r²SCAN+D3(BJ) gives Sc2SbAsS6 [Pm] a V/N of 22.3 Å³/atom.
GGA-PBEsol gives tetragonal Y8Si5As [I-4] a DOS near EF (about ±0.4 eV) of 0.576 states/eV per atom.
BEEF-vdW gives neutral interstitial In in orthorhombic TiMnInS3 [Cmcm] (36-atom cell, μi = μi(pure element)) (remark: not the ground state; doubtful: it includes the strain energy of another functional's geometry) an E_form of 3.25 eV.
r²SCAN predicts that the (11-20) hexagonal FeNaH3 surface [P6_3/mmc] (slab thickness = 5.0 Å) has a magnetic moment per atom of 0.38 μB/atom.